Calculations on the Tl(4f) photoemission peak of trigonal Tl4Pm3Ca2 (#164) (reference: thallium, in space group 194) with r2SCAN yield a binding energy with respect to E_F of 117.55 eV, a core-level shift (CLS) of -0.25 eV, a core-level shift excluding final-state screening of -0.02 eV and a screening contribution to ΔE_B of -0.23 eV.

Calculations on the Co(2p) photoemission peak of orthorhombic Co2C (#58) (reference: CoTe2, in space group 164) with r2SCAN yield a binding energy with respect to E_F of 778.22 eV, a core-level shift (CLS) of 0.16 eV, a core-level shift excluding final-state screening of 0.50 eV and a screening contribution to ΔE_B of -0.34 eV.

Calculations on the Si(2p) photoemission peak of hexagonal Cu4Hf3Si2 (#189) (reference: silicon, in space group 227) with r2SCAN yield a binding energy with respect to E_F of 98.42 eV, a core-level shift (CLS) of -0.37 eV, a core-level shift excluding final-state screening of -0.12 eV and a screening contribution to ΔE_B of -0.25 eV.

With r2SCAN, we obtain for the C(1s) photoemission peak of hexagonal GaCr2C (#194) (reference: graphite, in space group 194) a binding energy with respect to E_F of 282.41 eV, a core-level shift (CLS) of -1.99 eV, a core-level shift excluding final-state screening of -0.74 eV and a screening contribution to ΔE_B of -1.24 eV.

Calculations on the Pt 4f7/2 core level of PtTe2 (P-3m1) with HSE06 yield a binding energy with respect to E_F of 71.37 eV.

With r2SCAN, we obtain for the Pt 4f core level of Pt2Al (Pnma) (reference: platinum, in space group 225) a binding energy with respect to E_F of 71.68 eV, a core-level shift (CLS) of 0.61 eV, a core-level shift excluding final-state screening of 0.03 eV and a screening contribution to ΔE_B of 0.58 eV.

Calculations on the Sr(3d) photoemission peak of hexagonal Sr5V3O14 (#176) (reference: strontium, in space group 225) with r2SCAN yield a binding energy with respect to E_F of 131.86 eV, a core-level shift (CLS) of -2.34 eV, a core-level shift excluding final-state screening of -3.60 eV and a screening contribution to ΔE_B of 1.27 eV.

Calculations on the Ge(3d) photoemission peak of trigonal Al2SrGe2 (#164) (reference: germanium, in space group 227) with r2SCAN yield a binding energy with respect to E_F of 28.54 eV, a core-level shift (CLS) of -0.82 eV, a core-level shift excluding final-state screening of -0.83 eV and a screening contribution to ΔE_B of 0.01 eV.

Calculations on the Co(2p) photoemission peak of C15 Co2Nb (#227) (reference: CoTe2, in space group 164) with r2SCAN yield a binding energy with respect to E_F of 778.56 eV, a core-level shift (CLS) of 0.50 eV, a core-level shift excluding final-state screening of 0.87 eV and a screening contribution to ΔE_B of -0.37 eV.

Calculations on the Ti(2p) photoemission peak of cubic W3Ti (#225) (reference: titanium, in space group 194) with r2SCAN yield a binding energy with respect to E_F of 453.12 eV, a core-level shift (CLS) of -0.68 eV, a core-level shift excluding final-state screening of -0.92 eV and a screening contribution to ΔE_B of 0.25 eV.

With r2SCAN, we obtain for the Ge(3d) photoemission peak of cubic Ir3Ge7 (#229) (reference: germanium, in space group 227) a binding energy with respect to E_F of 29.47 eV, a core-level shift (CLS) of 0.11 eV, a core-level shift excluding final-state screening of 0.38 eV and a screening contribution to ΔE_B of -0.27 eV.

Calculations on the N(1s) photoemission peak of cubic Ga8As7N (#216) (reference: TiN, in space group 225) with r2SCAN yield a binding energy with respect to E_F of 397.01 eV, a core-level shift (CLS) of -0.16 eV, a core-level shift excluding final-state screening of 0.23 eV and a screening contribution to ΔE_B of -0.39 eV.